Crystal; Space group; Case; Theory; Remark; Initial-state Sn 3d core-level binding energy shift relative to the pristine crystal for an atom 4.2 Å from the defect center [eV]
rutile SnO2; P42/mnm; vacancy of Sn next to interstitial H, charge -3; r2SCAN meta-GGA; such values missed their lab check, which had only other elements; -1.22